{"formula": "AlB₆N₇", "sg": "Fmm2", "case": "external pressure of 4 GPa", "xc": "r2SCAN+D3(BJ)", "volume per atom [A^3/atom]": 8.7}
{"formula": "L12 MnZn₃", "observed": "a = 3.86 Å (α, L1_2, below 320 C)", "xc": "DFT-PBE", "remark": "not the ground state", "density ρ [g/cm^3]": 7.531, "mean nearest-neighbor separation [Å]": 2.695, "cell length a [Å]": 3.811, "⟨d⟩ from the Mn site to its 12 NNs [Å]": 2.695}
{"formula": "CoFe₂Ni", "sg": "Pmma", "case": "under biaxial strain of +3% in the (010) plane, other dimensions fixed", "xc": "DFT-PBEsol", "calculated VBM–CBM gap [eV]": 0.00}
{"formula": "KSb₄V", "sg": "Pnma", "xc": "DFT-PBE", "volume per atom [A^3/atom]": 30.3}
{"formula": "Al₃Ru₂Ta₃", "sg": "Pmm2", "xc": "PET-OMat-S (machine-learned potential)", "remark": "without LO-TO splitting", "highest phonon wavenumber at q = 0 (without LO–TO splitting) [cm⁻¹]": 332}
{"formula": "AgCrO₂", "sg": "R3̄m", "case": "same cell size and shape as NaCrO₂", "xc": "DFT-r2SCAN", "remark": "without LO-TO splitting", "highest phonon wavenumber at q = 0 (without LO–TO splitting) [cm⁻¹]": 607}
{"formula": "PbS₂Zn", "sg": "Cm", "case": "+0.75% (010) biaxial strain", "xc": "DFT (LDA)", "calculated Eg (direct) [eV]": 1.416}
{"formula": "Br₃PbRb", "sg": "Pm3̄m", "case": "external pressure of 2 GPa", "xc": "DFT (LDA)", "polycrystalline shear modulus in the Voigt-Reuss-Hill approximation [GPa]": 9.71, "polycrystalline Young's modulus (Hill) [GPa]": 26.59, "elastic tensor component C11 [GPa]": 82.73, "elastic tensor component C12 [GPa]": 9.30, "elastic tensor component C44 [GPa]": 2.15}
{"formula": "AuLi₇O₄", "sg": "R3̄m", "xc": "DFT (LDA)", "conduction-band effective mass [mₑ]": 1.80}
{"formula": "GeO₄Si", "sg": "P6₃mc", "xc": "DFT-PBEsol", "remark": "doubtful", "cell length a [Å]": 5.475, "unit-cell edge length c [Å]": 8.935, "⟨d⟩ from the Ge site to its 4 NNs [Å]": 1.733}
{"formula": "LuO₈ScTa₂", "sg": "Cm", "xc": "PET-MAD-S 1.6 (machine-learned potential)", "volume per atom [A^3/atom]": 14.2}
{"formula": "Hg2SSe", "sg": "P3m1", "xc": "DFT (LDA)", "formation energy [eV/atom]": -0.23}
{"formula": "I₃PbTl", "sg": "Pm3̄m", "xc": "DFT-PBE", "minimum optical phonon frequency ω_min at the Γ point (imaginary modes negative) [cm⁻¹]": -37.75, "Δn (ne − no)": 0.000}
{"formula": "HgMg₂STe₃Zn", "sg": "Pmm2", "case": "under biaxial strain of +1% in the (001) plane, other dimensions fixed", "xc": "DFT (LDA)", "harmonic average of the effective mass of holes over crystal directions [mₑ]": 0.555}
{"formula": "SbSmTe", "sg": "P4/nmm", "case": "+2% (110) biaxial strain", "xc": "DFT-PBE", "cell length a [Å]": 4.420, "unit-cell edge length c [Å]": 9.626, "density ρ [g/cm^3]": 7.061, "mean nearest-neighbor separation [Å]": 3.144, "shortest Sm nearest-neighbour distance [Å]": 3.174, "maximum distance from Sm to its first-shell neighbors [Å]": 3.531}
{"formula": "CrHfN₃Zr", "sg": "P3m1", "xc": "AM05", "remark": "not the ground state", "density of states N(E) averaged over approximately EF ± 0.2 eV [states/eV per atom]": 0.325, "near-EF spin polarization [%]": -4.50, "max. atomic spin moment ms [μB]": 1.846}
{"formula": "hexagonal diamond Si", "sg": "P6₃/mmc", "case": "uniaxially strained by +2.4% along [11̄00]", "xc": "SCC-DFTB (tight binding)", "minimum optical phonon frequency ω_min at the Γ point (imaginary modes negative) [cm⁻¹]": 124.3}
{"formula": "Ba3PbO", "sg": "Pm-3m", "case": "on the lattice of Sr3PbO", "xc": "optB88-vdW", "Hill-averaged Poisson ratio": 0.292, "longitudinal sound speed in the polycrystalline material [km s⁻¹]": 4.283, "isotropic aggregate VS [km s⁻¹]": 2.322, "θD from the mean sound velocity [K]": 255.6}
{"formula": "O₃S", "sg": "R3̄c", "xc": "DFT-PBE", "remark": "without LO-TO splitting", "highest phonon wavenumber at q = 0 (without LO–TO splitting) [cm⁻¹]": 703}
{"formula": "MgZnO2", "sg": "P-6m2", "case": "-2.25% biaxial strain in the (10-10) plane", "xc": "DFT-PBEsol", "volume per atom [A^3/atom]": 11.0}
{"formula": "R8 Ge", "xc": "DFT (LDA)", "density of states N(E) averaged over approximately EF ± 0.2 eV [states/eV per atom]": 0.137}
{"formula": "NbO₈ScSi₂", "sg": "I4̄m2", "case": "under biaxial strain of +3.6% in the (001) plane, other dimensions fixed", "xc": "RPBE", "conduction-band effective mass [mₑ]": 2.33}
{"formula": "Al₆MoTi", "sg": "P4/mmm", "xc": "DFT-PBE", "volume per atom [A^3/atom]": 15.4}
{"formula": "AgAlCl₆K₂", "sg": "Fm3̄m", "case": "+1.6% (001) biaxial strain", "xc": "DFT-PBEsol", "harmonic average of the effective mass of holes over crystal directions [mₑ]": 0.995}